Calculated properties

BeLiBN$_2$ [Cmme] was studied in r2SCAN, where its net magnetic moment equals 0.00 μB per atom.
orthorhombic NiPrO$_3$ was studied in r2SCAN+U (remark: 4f moments left out), where its net magnetic moment equals 0.20 μB per atom.
Within r2SCAN, WHf$_2$C$_3$ [P$\bar{3}$m1] is found to have a net magnetic moment of 0.00 μB per atom.
TiSnB$_2$O$_6$ [R$\bar{3}$] was studied in r2SCAN, where its net magnetic moment equals 0.00 μB per atom.
B$_2$C [P4/mmm] was studied in r2SCAN, where its net magnetic moment equals 0.00 μB per atom.
Mg(OH)2 [Cmc21] was studied in r2SCAN+rVV10, where its net magnetic moment equals 0.00 μB per atom.
Within r2SCANh, InKTe$_2$ [I4/mcm] is found to have a net magnetic moment of 0.00 μB per atom.
Within r2SCAN, CrMg$_3$N$_4$ [I$\bar{4}$2m] is found to have a net magnetic moment of 0.00 μB per atom.
Within r2SCAN+rVV10, MgMn4Te5 [I-4] is found to have a net magnetic moment of 0.00 μB per atom.
Au$_3$Ca$_5$ [I4/mcm] was studied in r2SCAN, where its net magnetic moment equals 0.00 μB per atom.
Sr2Pb [Fm-3m] was studied in r2SCAN+rVV10, where its net magnetic moment equals 0.00 μB per atom.
Within PBEsol, V$_2$CuS$_4$ [F$\bar{4}$3m] is found to have a net magnetic moment of 0.00 μB per atom.
Within HSE06, PbLiOCl [C2/m] is found to have a net magnetic moment of 0.00 μB per atom.
Within r2SCAN+rVV10, Be$_3$MgBa$_2$P$_4$ [C222] is found to have a net magnetic moment of 0.00 μB per atom.
Within r2SCAN+U, TcNiO$_3$ [R$\bar{3}$] is found to have a net magnetic moment of 0.40 μB per atom.
Within r2SCAN+rVV10, Bi$_4$Ba$_3$Te$_6$F$_6$ [R$\bar{3}$m] is found to have a net magnetic moment of 0.00 μB per atom.